Q: What does vdW-DF2 give for pyridine on clean Ni(111) (associative (non-dissociative) adsorption at 1.20 nm⁻²)?
A: The shortest N_ads–Ni_surf bond distance is 2.05 Å.